DFT results

| Compound | Symmetry | Case | Theory | DOS within ~0.4 eV of E_F [states/eV per atom] |
|---|---|---|---|---|
| half-Heusler MgCuSb | F-43m | Ag substituting for Mg, 25% Ag | SCAN | 0.209 |
| RuB | P-6m2, No. 187 | W substituting for Ru, 1 in 18 | HISS | 0.180 |
| Pd6Al5 | C2/m, No. 12 | Cu substituting for Pd (13-fold site), 1 in 18 | DFT-PBEsol | 0.370 |
| Y8GaP3Se4 | R-3m, No. 166 | Cl substituting for Se (site 2 of 2), 1 in 8 | HSE12s | 0.276 |